According to the study of a defect (r²SCAN, against HSE06's band edges), a H interstitial defect in Ga2SbP (I-42d) has a defect's formation energy in mid-gap, under the growth that favours it of 2.02 eV.

According to G₀W₀@r²SCAN, W2SeS3 (P-6m2) (start: r²SCAN) has a least direct gap by G0W0 from r2SCAN of 1.52 eV and an excess of the least direct gap over the band gap by G0W0 from r2SCAN of 0.03 eV.

According to r²SCAN+rVV10, Ba3Sr(O2)4 (P2/c) has a volume of 16 Å³/atom.

At the r²SCAN level, K4Sc14S21 (C2/m) shows an energy of formation of -2.1 eV/atom.

At the r²SCAN level, Mn4Fe10Hg3 (P-4m2) shows a volume of 14 Å³/atom.

According to HSE06, as a correction to r²SCAN+rVV10, Cs2Cu2TiGeO6 (10-2) (P2_1/m) (remark: about 0.3 eV more on a face of like energy) has an ionisation energy by HSE06 of 5.05 eV and an electron affinity by HSE06 at the most stable face of 1.52 eV.

According to HSE, Ta2FeIrGeSb (Pmn21) has a calculated band gap of 1.5 eV.

According to r²SCAN, Zr2CuAu3In2 (112) (P-4m2) has a work function of 4.6 eV.